Calculated properties

| Crystal | Case | Method | Remark | Core-level Hf 4f7/2 binding energy (from the vacuum level of the adsorbate-free surface, calibrated to one measured line) [eV] |
|---|---|---|---|---|
| fluorinated monoclinic HfO2(-111), with 18.3 F per nm² | surface Hf atom (bonded to 3 O and 4 F, and to S of the adsorbate; 2.1 Å below the adsorbate-free surface's top heavy atom) beside intact adsorbed H2S, coverage 0.76 per nm² | HSE06 ΔSCF on r2SCAN+rVV10 geometries | its lab check passed, but had no case like this; the surface is metastable, as it has a lower form; its calibration, in a metal, may not carry over; a bond of the surface opens; less sure for a transition metal in a compound | 24.87 |
| hydroxylated α-Al2O3(0001) surface with 15.3 bridging OH groups per nm² | Hf atom (in a molecule with no bond to the surface; bonded to 4 N) of intact adsorbed Hf(NEtMe)4, adsorbate coverage of 0.73 per nm² | HSE06 ΔSCF on r2SCAN+rVV10 geometries | its lab check passed, but had no case like this; its calibration, in a metal, may not carry over; less sure for a transition metal in a compound | 19.82 |
| amorphous Si3N4 with surface densities of 4.3 F per nm² and 4.3 NH per nm² | Hf atom (bonded to 4 N, and to N of the surface) of intact adsorbed Hf(NMe2)4, adsorbate coverage of 0.86 per nm² | PBEsol ΔSCF on r2SCAN+rVV10 geometries | its lab check passed, but had no case like this; one small patch, and a learned potential made the glass; the surface is metastable, as it has a lower form; its calibration, in a metal, may not carry over; less sure for a transition metal in a compound | 20.40 |